First-principles data

With PBE0-D3(BJ)/SMD//B3LYP-D4, we obtain for Si–N bond cleavage by F⁻ in the silicon nitride cluster model Si(OH)₃-NH₂ in aqueous solution (2 added explicit waters, c(etchant) = 1 mol/L, along the associative path) (remark: this method missed its lab check) a relative Gibbs energy of TS4 (Si-N bond breaking, 25 °C, separated reactants set to zero) of 13.9 kJ mol⁻¹ and a Gibbs free energy change from the separated reactants to the product complex at 25 °C of -21.5 kJ mol⁻¹.
With r2SCAN on HSE06 geometries, we obtain for Ni replacing Hf (Ni_Hf) in monoclinic hafnium(IV) oxide [P2₁/c, #14] (charge -1, spin 1/2, about C1 symmetry, nucleus: O with 3 Hf at 2.13 to 2.30 Å and 1 Ni at 2.22 Å, 2.22 Å from the atom with the most spin) (remark: the ground state is unsure) a ¹⁷O quadrupolar coupling constant CQ of -2.56 MHz and a ∫(ρ↑ − ρ↓) dV over the atom's Voronoi cell of -0.012 electrons.
With ωB97M-V//PBE0-D3(BJ), we obtain for the gas-phase reaction MoCl4(NMe2) → MoCl4 + NMe2 (remark: not checked against measurements; unsure, as CCSD(T) disagrees) a bond dissociation enthalpy, ΔH_298 of 158.4 kJ mol⁻¹, a ΔGr at 298 K and 1 bar of 109 kJ mol⁻¹, a ΔGr at 500 K and 1 bar of 75 kJ mol⁻¹ and a ΔGr at 700 K and 1 bar of 41 kJ mol⁻¹.
Calculations on Re replacing Si (Re_Si) in zinc-blende SiGe (ordered alloy, total magnetic moment 1 μB for q = 0 and 0 μB for q = -1) with DD-r2SCAN (remark: such values missed their lab check) yield an Eem for electron capture at q = 0 (vertical, if radiative) of 0.62 eV, a vertical optical transition energy for electron ionization at q = -1 of 0.72 eV, an Eem^vert (h⁺ capture, initial q = -1) of 0.38 eV and a vertical absorption energy for exciting a valence band electron to the defect at charge 0 of 0.47 eV.
With HSE06 on r2SCAN+rVV10 geometries, we obtain for zinc blende AlN co-doped with 4.17% Sr and 4.17% Sn on the cation sites (fully relaxed, single Al₄₄Sr₂Sn₂N₄₈ SQS) (remark: not checked against measurements) an energy above the wurtzite phase of 66.4 meV per formula unit.
With optB88-vdW//rev-vdW-DF2, we obtain for the decomposition of surface-bound Si₂ to 2 surface-bound silicon atoms on the Ru(10-15) facet (remark: not checked against measurements; an adsorbate's atoms are at most weakly bonded to each other) a reaction energy at infinite separation of the adsorbed species of -0.27 eV.
Calculations on the abstraction RhCl₃(g) + H(g) → RhCl₂(g) + HCl(g) with transition-state theory with Eckart tunneling on r2SCAN-D4//ωB97X-D3(BJ) (remark: not checked against measurements; in ωB97M-V at 300 °C it's limited by collisions, so only an upper bound; a ground state's spin is unsure; needs a change of spin, so may be far slower; overstated, as the saddle lies below the reactants) yield a log10 of the high-pressure-limit rate constant (cm³ molecule⁻¹ s⁻¹) at 100 °C for the doublet pathway of -8.7, a log10 of the high-pressure-limit rate constant (cm³ molecule⁻¹ s⁻¹) at 200 °C for the doublet pathway of -8.6, a log10 of the high-pressure-limit rate constant (cm³ molecule⁻¹ s⁻¹) at 300 °C for the doublet pathway of -8.6 and a log10 of the high-pressure-limit rate constant (cm³ molecule⁻¹ s⁻¹) at 400 °C for the doublet pathway of -8.5.
With HSE06 on r2SCAN geometries, we obtain for an In atom (bonded to 6 O; 3.44 Å from the defect) at interstitial H (charge +1; as a hydroxyl; nearest metals In at 2.5 Å, Ga at 2.6 Å, Ga at 2.7 Å, Zn at 2.7 Å and In at 3.0 Å) in amorphous InGaZnO4 (remark: such values missed their lab check, which had only other elements; a learned potential made the glass) a ¹¹⁵In C_Q of 171 MHz.
With GGA-PBEsol, we obtain for Ruddlesden-Popper Sr5Ti4O13 ((001) film at -1% biaxial strain, space group Ccce) (remark: not checked against measurements) an ω_min of the optical phonons at Γ (44-atom cell, nonanalytic term excluded) of 55 cm⁻¹ and a maximum optical phonon frequency at Γ (44-atom cell, LO–TO splitting neglected) of 838 cm⁻¹.
Calculations on an O vacancy with added 2 H near the interface of amorphous HfO2 on amorphous InGaZn4O7 (0.9 Å into the amorphous InGaZn4O7 from interface 2) with TASK (remark: one site in one model; shallow levels aren't counted; the passivant doesn't stay bonded at the defect; a nearby site is lower; a lower state of another sort isn't counted; includes a wider rearrangement of the stack) yield an energetically favored charge state with the Fermi level at the top of the valence band of amorphous InGaZn₄O₇ of 4 e and an equilibrium defect charge in the n-type limit, EF = EC of amorphous InGaZn₄O₇ of 2 e.
With r2SCAN+rVV10//rev-vdW-DF2, we obtain for Sc(CH₃)Br₂ adsorbed on Al₃Sc(111) exposing both Al and Sc atoms (remark: the same calculation in rev-vdW-DF2 missed its lab check) a reaction energy to form it from solid scandium and gaseous HBr, CH₄ and H₂ of -5.21 eV.
With r²SCAN, we obtain for hydrogen interstitial near the interface between monoclinic ZrO₂(001) and amorphous SiO₂ (0.9 Å into the amorphous SiO2 from interface 1, bonded to 1 O at charge +1, bonded to 1 Si at charge -1, Fermi level at the VBM of monoclinic ZrO2, against H2 molecules) (remark: one site in one model; the H stays a proton, with its electrons on the stack's own atoms; not checked against measurements) a defect formation energy in charge state 0 of 1.47 eV.
Calculations on Be on Ga's site at the intrinsic stacking fault on (111) in GaSb [F-43m] (charge -1) with HSE06 on r2SCAN geometries (remark: not checked against measurements) yield a dopant segregation energy at the site closest to the fault plane, taken from the side of the polar fault with the lower dopant energy, negative values meaning segregation is favored of 0.046 eV and a dopant segregation energy at the most favorable site near the fault, taken from the side of the polar fault with the lower dopant energy, negative values meaning segregation is favored of 0.014 eV.
With transition-state theory on HSE06-D3(BJ)//r2SCAN+rVV10, we obtain for the reaction SiH2(g) + H* → SiH3* (insertion in a surface bond) at a surface C atom at a step's edge on H-covered 4H-SiC(0001) surface with steps one bilayer high (periodic surface cell, 2.62 nm²) (remark: not checked against measurements; a barrierless path may exist; a structure isn't fully relaxed) a decadic logarithm of the rate per available site in 1/s, from the gas phase over the barrier, at 1 Torr and 1100 °C of 1.3, a decadic logarithm of the rate per available site in 1/s, from the gas phase over the barrier, at 1 Torr and 1350 °C of 1.6 and a decadic logarithm of the rate per available site in 1/s, from the gas phase over the barrier, at 1 Torr and 1600 °C of 1.9.
Calculations on the etch step (*O)Si(OH)3 + HF(g) → *OH + SiF(OH)3(g) (HF breaking the last Si-O back bond; once the site has reacted with 1 H2O) on (0001) face of alpha-quartz SiO₂ bearing 9.7 geminal silanols per square nanometer (supercell cross-section 1.44 nm²) with HSE06-D3(BJ)//r2SCAN+rVV10 with a CCSD(T) cluster correction (remark: r2SCAN+rVV10 missed its lab check on barriers) yield a reaction barrier measured from the adsorbed initial state of 1.34 eV, a barrier height relative to the separated reactants of 1.08 eV, a reverse activation energy relative to the adsorbed products of 1.83 eV and an overall energy barrier (largest increase from any state to a subsequent one, including desorption) of 1.34 eV.
With transition-state theory on rev-vdW-DF2//r2SCAN+rVV10 (no better than guessing on published processes), we obtain for the initial uptake of (1-ethyl-1,4-cyclohexadiene)(ethylbenzene)ruthenium with no inhibitor on clean ruthenium (0001) versus OH-terminated amorphous HfO₂ (6.7 OH/nm²) (precursor partial pressure 10 Pa) (remark: this method missed its lab check on sticking probabilities; first steps on ideal surfaces, not a film's selectivity; one patch of a glass that a learned potential made; the limits are for a further step that takes 1 s or no time; this approach missed its lab check on selectivity; uptake on HfO2 may be too low; uptake on Ru(0001) may be too high) a lower estimate of log10 of the relative uptake rate, Ru(0001) vs. HfO₂, at T = 150 °C of 11.0, a lower estimate of log10 of the relative uptake rate, Ru(0001) vs. HfO₂, at T = 250 °C of 10.2, a lower estimate of log10 of the relative uptake rate, Ru(0001) vs. HfO₂, at T = 350 °C of 9.6, an upper limit of the log10 uptake-rate ratio Ru(0001)/HfO₂ at 150 °C of 14.1, an upper limit of the log10 uptake-rate ratio Ru(0001)/HfO₂ at 250 °C of 15.3 and an upper limit of the log10 uptake-rate ratio Ru(0001)/HfO₂ at 350 °C of 16.1.
Calculations on gaseous ZrCl3(OPh) (name: trichloro(phenoxo)zirconium) with ωB97X-D3(BJ) yield a ZPVE of 2.703 eV.
Calculations on Si (Fd-3m) with B on 1.85% of the Si sites (9.2×10²⁰ cm⁻³) (periodic array of neutral dopants, at the undoped r2SCAN lattice, no spin-orbit coupling) with HSE06 on r2SCAN geometries (remark: not checked against measurements) yield an E_VBM − EF of the pure host at equal hole concentration with a homogeneous compensating background charge of 0.294 eV.
Calculations on MoOCl4 adsorbed on a full inhibitor layer of bis(dimethylamino)dimethylsilane (bound by SiMe2(NMe2)2 + H* → SiC4H12N* + C2H7N; 1.8 per nm²) on a-Al₂O₃ with an OH site density of 7.2 sites/nm² (surface cell area 1.11 nm², p = 10 Pa) with transition-state theory on rev-vdW-DF2//r2SCAN+rVV10 (remark: not checked against measurements; one patch of a glass that a learned potential made; the slab has a lower form; with estimated vibrations) yield a log10 of the equilibrium site occupancy (fraction of sites) by the intact molecule at 400 °C, neglecting reactions of -8.5.
Calculations on the etch step (*Si)GeH3 + H(g) → *Si• + GeH4(g) (H• breaking the last Ge-Si back bond, from the Ge side) on Si(111) surface with each topmost Si atom bonded to one H atom (supercell cross-section 1.15 nm²) with HSE06-D3(BJ)//r2SCAN+rVV10 with a ωB97M-V cluster correction (remark: r2SCAN+rVV10 missed its lab check on barriers; no saddle was found; semilocal DFT tends to lower or remove radicals' barriers) yield an overall energy barrier (largest increase from any state to a subsequent one, including desorption) of 0.24 eV.
With r2SCAN-D4//PBE0-D3(BJ), we obtain for the gas-phase reaction RhCp(CO)(N2) → RhCp(N2) + CO (remark: not checked against measurements) a bond dissociation enthalpy, ΔH_298 of 237.6 kJ mol⁻¹.
With r2SCAN on HSE06 geometries, we obtain for the Ni interstitial (Niᵢ) in alpha-gallium mononitride (charge +1, spin 1/2, about Cs symmetry, nucleus: Ni with 3 N at 1.92 to 1.98 Å and 6 Ga at 2.31 to 2.46 Å, part of the defect and with the most spin) (remark: transition-metal guests' couplings missed their lab check; much of the isotropic part may be the PAW potential's error; the orbital term is left out, and may be large) an isotropic ⁶¹Ni hyperfine interaction of 61.2 MHz.
Calculations on the Rh interstitial (Rhᵢ) in beta-trisilicon tetranitride [P6₃/m, #176] (net magnetization 1 μB (q = 0), 0 μB (q = -1)) with DD-r2SCAN (remark: such values missed their lab check) yield a lattice relaxation energy in charge state 0, starting from the relaxed structure of charge state -1 of 1.08 eV, a Huang–Rhys factor on the q = 0 potential energy surface, starting from the q = -1 structure of 48, a ħω_eff, charge state q = 0, along the 0/-1 configuration coordinate of 19 meV, a lattice relaxation energy in charge state -1, starting from the relaxed structure of charge state 0 of 1.26 eV, a Huang–Rhys factor on the q = -1 potential energy surface, starting from the q = 0 structure of 49 and a ħω_eff, charge state q = -1, along the 0/-1 configuration coordinate of 22 meV.
With rev-vdW-DF2, we obtain for MoO₂Br₂* → MoO₂Br* + Br* on Mo(110) precovered with 5.3 Br/nm² (cell cross-section 1.12 nm^2) (remark: the barrier may be too high, as the path starts above the reactants' lowest state; the layer rearranges into a higher form than its reference, and a lower one may exist) a TS Mo···Br distance (bond cleavage) of 3.85 Å, a magnitude of the imaginary frequency at the transition state in the rigid-slab approximation of 26 cm⁻¹, a Bader charge on the adsorbate in the transition state (net) of -2.15 e and a zero-point energy correction to the forward activation energy of -0.01 eV.